Computed values

PBE0-D3(BJ) run on the gas-phase reaction SiMe3(dmae) → SiMe3 + dmae, dmae: 2-dimethylaminoethoxo finished: reactant Si-O distance to the leaving group = 1.656 Å, reactant Si-N distance to the leaving group = 3.460 Å, total Wiberg-Mayer bond index to the leaving ligand = 0.77, inverse compliance constant of the breaking bond = 424 N/m, sum of Bader atomic charges over the leaving ligand in the reactant = -0.83 e, electronic dissociation energy with fragments kept at their geometries in the reactant = 490 kJ/mol